Simulation summary

* NiPt2 (space group I4/mmm, no. 139): r²SCAN + spin-orbit coupling orbital magnetic moment of nickel with spins along c 0.025 Bohr magnetons, orbital magnetic moment of platinum with spins along c 0.081 Bohr magnetons, m_orb(Ni) for M ∥ a 0.010 Bohr magnetons, m_orb(Pt) for M ∥ a 0.091 Bohr magnetons
* Fr2MnTe2 (space group Ibam, no. 72): r²SCAN + spin-orbit coupling m_orb(Mn) for M ∥ a 0.030 Bohr magnetons, Mn orbital moment for magnetization along the b axis 0.029 Bohr magnetons
* Fe3NiAs4 (space group Pm): r²SCAN + spin-orbit coupling μ_orb of Ni (spins ∥ [0.41 0 1]) -0.003 Bohr magnetons
* CrCo5 (space group Amm2): r²SCAN + spin-orbit coupling m_orb(Cr) for M ∥ a -0.011 Bohr magnetons
* CoNiIr2 (space group I-4m2, no. 119): r²SCAN + spin-orbit coupling μ_orb of Co (spins ∥ [1 0 −0.85]) 0.076 Bohr magnetons
* BeMnSe2 (space group I-42d, no. 122): r²SCAN + spin-orbit coupling orbital magnetic moment of manganese with spins along c 0.015 Bohr magnetons, m_orb(Mn) for M ∥ a 0.012 Bohr magnetons
* CrNi2Pd9 (space group P4/mmm, no. 123): r²SCAN + spin-orbit coupling orbital magnetic moment of chromium with spins along c 0.018 Bohr magnetons, m_orb(Cr) for M ∥ a 0.023 Bohr magnetons
* MgMnO2 (space group Fd-3m, no. 227): r²SCAN + spin-orbit coupling orbital magnetic moment of manganese with spins along c 0.002 Bohr magnetons, m_orb(Mn) for M ∥ a 0.002 Bohr magnetons
* Cd3Mn2Te5 (space group I-4m2, no. 119): r²SCAN + spin-orbit coupling orbital magnetic moment of manganese with spins along c 0.026 Bohr magnetons, m_orb(Mn) for M ∥ [110] 0.025 Bohr magnetons
* TiVNi6 (space group P-6m2, no. 187): r²SCAN + spin-orbit coupling m_orb(V) for M ∥ a 0.006 Bohr magnetons
* MnN2S2 (space group P-1): r²SCAN + spin-orbit coupling μ_orb of Mn (spins ∥ [1 −0.01 0]) 0.003 Bohr magnetons, μ_orb of Mn (spins ∥ [0.02 1 −0.01]) 0.003 Bohr magnetons
* Sr3MnTi2O9 (space group P-3m1, no. 164): r²SCAN + spin-orbit coupling m_orb(Mn) for M ∥ a -0.014 Bohr magnetons, μ_orb of Mn (spins ∥ [0.03 0.06 1]) -0.015 Bohr magnetons
* ScFe3Ge2 (space group P6/mmm, no. 191): r²SCAN + spin-orbit coupling orbital magnetic moment of iron with spins along c 0.051 Bohr magnetons, m_orb(Fe) for M ∥ a 0.054 Bohr magnetons
* MnPd14Sn (space group P4/mmm, no. 123): r²SCAN + spin-orbit coupling orbital magnetic moment of manganese with spins along c 0.014 Bohr magnetons, m_orb(Mn) for M ∥ [110] 0.015 Bohr magnetons
* VMo2CoP4 (space group P-3m1, no. 164): r²SCAN + spin-orbit coupling μ_orb of V (spins ∥ [0.50 1 0.49]) 0.001 Bohr magnetons, μ_orb of Co (spins ∥ [0.50 1 0.49]) 0.005 Bohr magnetons, m_orb(Co) for M ∥ a 0.009 Bohr magnetons
* Co3Ni3Pt (space group P63/m, no. 176): r²SCAN + spin-orbit coupling orbital magnetic moment of platinum with spins along c 0.096 Bohr magnetons, m_orb(Co) for M ∥ a 0.073 Bohr magnetons, m_orb(Pt) for M ∥ a 0.098 Bohr magnetons
* Sc4Co2Rh (space group R-3m, no. 166): r²SCAN + spin-orbit coupling m_orb(Co) for M ∥ a 0.040 Bohr magnetons, μ_orb of Co (spins ∥ [0.50 1 0.28]) 0.041 Bohr magnetons, μ_orb of Rh (spins ∥ [0.50 1 0.28]) 0.006 Bohr magnetons
* Hf3Co2NiGa3 (space group P-62m, no. 189): r²SCAN + spin-orbit coupling orbital magnetic moment of cobalt with spins along c 0.049 Bohr magnetons
* V2Si2O7 (space group P-1, no. 2): r²SCAN + spin-orbit coupling μ_orb of V (spins ∥ [0.69 1 0.08]) -0.039 Bohr magnetons, μ_orb of V (spins ∥ [1 −0.71 −0.71]) -0.036 Bohr magnetons
* MoCr2B4 (space group Immm, no. 71): r²SCAN + spin-orbit coupling μ_orb of Mo (spins ∥ [0.83 0 1]) -0.001 Bohr magnetons, μ_orb of Cr (spins ∥ [0.83 0 1]) -0.003 Bohr magnetons, Cr orbital moment for magnetization along the b axis 0.000 Bohr magnetons
* La3MnPt8 (space group R3m, no. 160): r²SCAN + spin-orbit coupling orbital magnetic moment of manganese with spins along c 0.007 Bohr magnetons, m_orb(Mn) for M ∥ a 0.019 Bohr magnetons
* Zr2MnRu5B2 (space group P4/mbm, no. 127): r²SCAN + spin-orbit coupling orbital magnetic moment of manganese with spins along c 0.018 Bohr magnetons, m_orb(Mn) for M ∥ a 0.022 Bohr magnetons
* PbFeF5 (space group C2/c, no. 15): r²SCAN + spin-orbit coupling Fe orbital moment for magnetization along the b axis 0.012 Bohr magnetons, μ_orb of Fe (spins ∥ [1 0 0.24]) 0.011 Bohr magnetons
* MnRhAl2 (space group P4/mmm, no. 123): r²SCAN + spin-orbit coupling orbital magnetic moment of manganese with spins along c 0.022 Bohr magnetons, Mn orbital moment for magnetization along the b axis 0.023 Bohr magnetons